Computed values

According to r²SCAN, a complex of nitrogen incorporated on the oxygen sublattice and tin incorporated on the hafnium sublattice ($\mathrm{N_{O}}$–$\mathrm{Sn_{Hf}}$) in m-hafnia (charge +4, at a 3-fold site of O, C1 symmetry, local vibrational mode: the 2nd highest of 2, an asymmetric O-N-O stretch) (remark: its lab check passed, but had no case like this) has a harmonic ¹⁴N → ¹⁵N isotope shift for the defect N atom of -17.4 cm^-1 and a Δω$_{harm}$ (¹⁶O → ¹⁸O at an O site 1.38 Å from the defect N) of -13.3 cm^-1.
At the RPBE//r²SCAN+rVV10 level, the etch step (*O)2(*S)SiF + H2O(g) → (*O)2SiF(OH) + *SH (H2O breaking the Si-S back bond; S in place of one of the site's O neighbours) on single-silanol-terminated (101) surface of α-cristobalite SiO$_2$ with a hydroxyl density of 4.9 nm⁻² (supercell cross-section 1.63 nm²) (remark: r2SCAN+rVV10 missed its lab check on barriers) shows a reaction barrier measured from the adsorbed initial state of 1.96 eV, an energy of the transition state with respect to the infinitely separated reactants of 1.67 eV and a reverse activation barrier of 0.60 eV.
At the r²SCAN level, an O atom (of a hydroxyl; neighbours In at 2.23 Å (which has 5 O), In at 2.31 Å (6 O), In at 2.34 Å (3 O); H at 0.977 Å; 0.98 Å from the defect) at interstitial H (charge -1; as a hydroxyl; nearest metals In at 2.5 Å, In at 2.5 Å, In at 2.6 Å, Zn at 2.9 Å and Ga at 3.1 Å) in InGaZnO$_4$ (amorphous) (remark: not checked against measurements; a learned potential made the glass; metals trap two of the electrons, and in HSE06 such forms are almost never as stable as charge +1; includes a lasting rearrangement of the glass; without the cell's charged background, about 0.2 eV higher per unit of positive charge; with the core hole its sign may differ) shows an initial-state oxygen 1s core-electron binding energy minus its mean value in the film without defects of 1.43 eV and an initial-state O 1s core-level binding energy shift relative to the same atom in the defect-free structure of 1.82 eV.
According to r²SCAN with HSE06 band edges, indium incorporated on the aluminum sublattice ($\mathrm{In_{Al}}$) in α-aluminum oxide (space group R$\bar{3}$c) (best-case growth conditions for incorporation, μ_In = -2.98 eV and μ_Al = -6.62 eV with the elemental standard states as zero) (remark: not checked against measurements) has a defect formation energy at the valence band maximum (q = 0) of 1.43 eV, a defect formation energy at the valence band maximum (q = -1) of 8.95 eV, a defect formation energy at the valence band maximum (q = -2) of 16.47 eV and a formation energy (E$_F$ = E$_g$/2) of 1.43 eV.
At the DD-PBE0 on HSE06 geometries level, iron at an interstitial site ($\mathrm{Fe_{i}}$) in diamond cubic silicon (charge +1, spin 3/2, about C3v symmetry, nucleus: Si with 4 Si at 2.35 to 2.36 Å, 4.53 Å from the atom with the most spin, mean of 3 alike) shows a local spin population from Voronoi analysis of 0.005 electrons.
At the transition-state theory on rev-vdW-DF2//r²SCAN+rVV10 level, the reaction phenol → C6H5O* + H* (by C-H scission) on bare Mo(110) (1.12 nm² cell, gas at 10 Pa) (remark: this method missed its lab check on sticking probabilities; assumes that the H is carried off; with estimated vibrations) shows a common logarithm of the net per-site reaction rate in s⁻¹ at 150 °C, competition from other reactions ignored of 3.9, a common logarithm of the net per-site reaction rate in s⁻¹ at 250 °C, competition from other reactions ignored of 4.4, a common logarithm of the net per-site reaction rate in s⁻¹ at 350 °C, competition from other reactions ignored of 4.3 and a common logarithm of the net per-site reaction rate in s⁻¹ at 450 °C, competition from other reactions ignored of 4.3.
According to harmonic transition-state theory on RPBE//rev-vdW-DF2, the reaction cyclo[CH(CH(CH3)2)CH2CH2CH(CH3)CH2CH2]* → cyclo[C(CH(CH3)2)CH2CH2CH(CH3)CH2CH2]* + H* on Ru(0001) has a log10 of the site-normalized backward rate constant in s⁻¹ at unit coverages, 300 °C of 8.6 and a reactive sticking coefficient at 300 °C (log10) of -20.8.
At the r²SCAN level, copper incorporated on the germanium sublattice ($\mathrm{Cu_{Ge}}$) in rutile germania (ground-state structure at each charge state q) (remark: the supercell may bias an open shell's anisotropy; not checked against measurements) shows an algebraically smallest eigenvalue of P$_{ij}$, the elastic dipole tensor, in the 0 charge state (positive if the crystal expands) of 1.1 eV, an intermediate eigenvalue of the elastic dipole tensor in charge state 0 (positive for lattice expansion) of 4.6 eV and a highest principal component of the elastic dipole tensor, P$_{max}$ (charge state 0, positive for expansion of the host) of 5.1 eV.